DFT results

HSE gives BeHg9Mg2S6Te6 (No. 8) an energy of mixing from BeHg3S2Te2 and MgHg3S2Te2 in the R3m structure of -4.962 meV/atom.